First-principles data

Q: What does r2SCAN with semicore states give for an In atom (bonded to 5 O at 2.09 to 2.17 Å) in low-density amorphous InGaZnO4 (5.24 g/cm³) (non-defective cell, melt-quench realization 3) (remark: such values missed their lab check, which had only other elements; a learned potential made the glass)?
A: The ¹¹⁵In quadrupolar coupling constant C_Q is 284 MHz.